1. KO₄Cl, (001) slab, about 7 Å thick, with S for the outermost O: LDA electron affinity 3.7 eV
2. HgZnTe2 (R3m), (11-20) surface, 6.7 Å film: GGA-PBEsol electron affinity 4.0 eV
3. TiO2(B) (C2/m), (001) surface, 6.3 Å film: GGA-PBEsol electron affinity 4.4 eV; vs measured: TiO2 (rutile, P42/mnm): electron affinity = 4 eV (single crystal, derived from Au barrier height, assuming effective mass 9 m0, Au Schottky barrier)
4. low cristobalite (silicon(IV) oxide), (001) face, 8.6 Å film: LDA electron affinity 4.5 eV; vs measured: SiO2 (phase not stated): electron affinity = 0.9 eV
5. carborundum (SiC) (P6₃/mmc, No. 194), (101̄0) face, 4.9 Å film: GGA-PBE electron affinity 5.7 eV; vs measured: SiC (6H, P63mc): electron affinity = 3.3 eV
6. elemental silicon-I(001) surface, 16.3 Å film, hydrogen-capped: HSE06@PBE electron affinity 3.7 eV
7. ZnSiN2 (R3m), (11-20) surface, 6.1 Å film: GGA-PBEsol electron affinity 4.2 eV
8. Mg3SSe2 (I-4m2), (100) surface, 4.1 Å film: r²SCAN electron affinity 2.7 eV